First-principles data

r2SCAN-D4//rev-vdW-DF2 run on solid Rh(hfac)3, molecular solid, P21/c, 4 f.u. per primitive cell, assumed isostructural with the chromium analogue (remark: the same calculation in rev-vdW-DF2 missed its lab check on differences between like compounds) finished: static sublimation energy (no vibrations) = 125.1 kJ/mol, sublimation enthalpy at 298 K (estimated as the static energy minus 2RT) = 120.1 kJ/mol, D4 dispersion part of the static sublimation energy = 79.6 kJ/mol
HSE06 on r2SCAN geometries run on amorphous-phase InGaZnO4, In atom (bonded to 5 O; 3.53 Å from the defect) at an O vacancy holding two H (charge 0; as two H on metals; the missing O was bonded to 2 In and 1 Zn; nearest metals In at 2.0 Å, In at 2.4 Å, Zn at 3.2 Å, Ga at 3.3 Å and Ga at 3.6 Å) (remark: such values missed their lab check, which had only other elements; a learned potential made the glass) finished: quadrupole coupling C_Q of ¹¹⁵In = 257 MHz